First-principles data

HSE06 predicts that NaSr2Pb2B3N6 (Fmmm) has a ΔE_f of -0.55 eV per atom.
rVV10 predicts that a freestanding sheet of TlCl2Br (Cm, no. 8) (1 layer) has a ΔE_f of -0.73 eV per atom.
r2SCAN+D3(BJ) predicts that KSnFBr2 (P21/m) has a ΔE_f of -1.92 eV per atom.
rVV10 predicts that a sheet of AgBSe2 (P-1) (1 layer) has a ΔE_f of 0.09 eV per atom.